Within RPBE on r2SCAN+rVV10 geometries, a polar Pca2_1 Hf₀.₅Zr₀.₅O₂(001) slab between the Ti faces of two TiN(111) electrodes shorted together (8 cation planes thick, ordered alloy, rock-salt TiN strained to fit the film, abrupt single-domain model, polarization counted from cubic fluorite, polarized from bottom to top, with one added H atom between cation planes 1 and 2 from the bottom, one per 79 Å², neutral cell) (remark: not checked against measurements; the defect may be spread over several sites; the film became distorted at an interface) is found to have a hydrogen insertion energy referenced to H₂ at 0 K, uncorrected of 0.25 eV.